DFT results

| Formula | Symmetry | System | Theory | Remark | E_form [eV] |
|---|---|---|---|---|---|
| LuSBr | Pmmn | neutral S vacancy, 24-atom cell, from the pure elements | GGA-PBEsol | doubtful: it includes the strain energy of another functional's geometry | 4.86 |
| hexagonal Ti3Ir2Ga3 | No. 189 | neutral Ga_{Ti} defect, 24-atom supercell, elemental reference states | HSE06 hybrid DFT | doubtful: it includes the strain energy of another functional's geometry | 1.45 |
| hexagonal Sc5Sn3 | No. 193 | neutral v_{Sn} defect, tin-rich, 32 atoms/cell | GGA-PBEsol | - | 3.55 |
| Nb14WRh | Cmmm | neutral Nb vacancy (site 2 of 6), 32-atom cell, from the pure elements | r²SCAN+SOC | doubtful: it includes the strain energy of another functional's geometry | 3.04 |
| tetragonal SrRhGe2Si | No. 107 | neutral v_{Sr} defect, 45-atom supercell, elemental reference states | HSE06 hybrid DFT | doubtful: it includes the strain energy of another functional's geometry | 3.93 |
| tetragonal Sc2InS4 | No. 141 | neutral v_{S} defect, 28-atom supercell, elemental reference states | HSE06 hybrid DFT | doubtful: it includes the strain energy of another functional's geometry | 2.42 |
| monoclinic In6P4AsSb | No. 5 | neutral v_{P} defect (site 2 of 4), 36-atom supercell, elemental reference states | PET-OMat-S (machine-learned potential) | - | 2.11 |
| tetragonal UIr2Si2 | No. 139 | neutral v_{U} defect, 30-atom supercell, elemental reference states | DFT-LDA | doubtful: it includes the strain energy of another functional's geometry | 2.97 |
| Cs2NbBr2I4 | I4/mmm | neutral Cs vacancy, 36-atom cell, from the pure elements | GGA-PBEsol | - | 2.87 |
| rhombohedral VB3 | No. 166 | neutral Va_{V} defect, vanadium-rich, 32 atoms/cell | MACE-MPA-0 (machine-learned potential) | - | 4.11 |
| tetragonal RuIrO4 | No. 109 | neutral v_{Ru} defect, 24-atom supercell, elemental reference states | r2SCAN meta-GGA | doubtful | 4.56 |
| rhombohedral GeSi13 | No. 146 | neutral Si_{i} defect, silicon-rich, 28 atoms/cell | optB88-vdW | doubtful: it includes the strain energy of another functional's geometry | 4.52 |
| rhombohedral In8P7Sb | No. 160 | neutral Sb_{P} defect (site 6 of 7), 48-atom supercell, elemental reference states | r2SCAN meta-GGA | - | 0.49 |
| trigonal Rb3NaBe2F8 | No. 164 | neutral v_{F} defect (5-fold site), 28-atom supercell, elemental reference states | r2SCAN meta-GGA | - | 7.17 |
| rhombohedral LiRuBi2O6 | No. 146 | neutral v_{Bi} defect (site 1 of 2), 30-atom supercell, elemental reference states | GGA-PBEsol | not the ground state; doubtful | 3.61 |
| Sn2PtS6 | - | neutral v_{S} defect (next to 1 Pt and 2 Sn) in a sheet, 27-atom supercell, elemental reference states | HSE06 hybrid DFT | - | 1.77 |
| tetragonal La8SiSb5 | No. 82 | neutral N_{i} defect, 28-atom supercell, elemental reference states | MACE-MPA-0 (machine-learned potential) | - | -1.61 |
| AgHgPS4 | Pc | neutral P vacancy, 28-atom cell, from the pure elements | GGA-PBEsol | - | 3.21 |
| beta-KP2BiSe6 | - | neutral v_{Se} defect (site 6 of 6), 40-atom supercell, elemental reference states | MACE-MPA-0 (machine-learned potential) | - | 0.70 |
| tetragonal Sr2Pt3AuSi4 | No. 115 | neutral Pt_{Au} defect, 40-atom supercell, elemental reference states | OFR2 | doubtful: it includes the strain energy of another functional's geometry | -1.05 |
| monoclinic Mg3Cd2Zn3O8 | No. 8 | neutral v_{Zn} defect (site 2 of 3), 32-atom supercell, elemental reference states | r2SCAN meta-GGA | - | 5.97 |
| tetragonal Ca3Mg2Ag | No. 123 | neutral Mg_{Ag} defect, 24-atom supercell, elemental reference states | OFR2 | doubtful: it includes the strain energy of another functional's geometry | 0.42 |
| trigonal Pb2SnS2Te | No. 156 | neutral Te_{Pb} defect (site 2 of 4), 36-atom supercell, elemental reference states | r2SCAN meta-GGA | doubtful: the cell's symmetry or starting geometry may have kept it from a lower structure | 1.65 |
| tetragonal PtNi4 | No. 87 | neutral v_{Pt} defect, nickel-rich, 30 atoms/cell | MACE-MPA-0 (machine-learned potential) | - | 1.70 |
| orthorhombic Ga5AlSb6 | No. 25 | neutral v_{Sb} defect (site 1 of 4), 24-atom supercell, elemental reference states | HSE06 hybrid DFT | doubtful: it includes the strain energy of another functional's geometry | 3.39 |
| tetragonal Ti4CuAl | No. 123 | neutral Ti_{Cu} defect, 24-atom supercell, elemental reference states | MACE-MPA-0 (machine-learned potential) | - | 0.98 |
| tetragonal MgSc2Zn | No. 123 | neutral Sc_{Mg} defect, 32-atom supercell, elemental reference states | GGA-PBEsol | - | 0.58 |
| monoclinic Hg4ZnSe2Te3 | No. 8 | neutral v_{Te} defect (site 3 of 3), 30-atom supercell, elemental reference states | r²SCAN+D4 | doubtful: a reported test of magnetic order or of stability may not show what is said of it | 1.62 |
| rhombohedral Fe3PtNi4 | No. 166 | neutral Pt_{Fe} defect, 32-atom supercell, elemental reference states | r2SCAN meta-GGA | - | -0.25 |
| CaPt4Si2 | P42/mnm | neutral Pt vacancy, 28-atom cell, from the pure elements | HSE06 hybrid DFT | doubtful: it includes the strain energy of another functional's geometry | 1.90 |
| trigonal Y3NiIn3Si2 | No. 157 | neutral Y_{i} defect, 27-atom supercell, elemental reference states | HSE06 hybrid DFT | doubtful: it includes the strain energy of another functional's geometry | 4.32 |
| monoclinic TaPt7 | No. 12 | neutral Ta_{Pt} defect (next to 9 Pt and 3 Ta), tantalum-rich, 32 atoms/cell | HSE06 hybrid DFT | doubtful: it includes the strain energy of another functional's geometry | -1.93 |